Simulation summary

Formula & Symmetry & Method & Result \\
\hline
Sc$_{4}$SiN$_{3}$ & C2/m, No. 12 & HSE & volumetric mass density 3.93 g/cm3; E$_{hull}$ (compound itself excluded from the hull) 114 meV atom⁻¹ \\
VPt$_{4}$ & I4/m, No. 87 & r²SCAN & volumetric mass density 18.61 g/cm3; E$_{hull}$ (compound itself excluded from the hull) 51 meV atom⁻¹; cohesive energy 5.87 eV per atom; DOS at E$_{F}$ 1.11 per eV per atom \\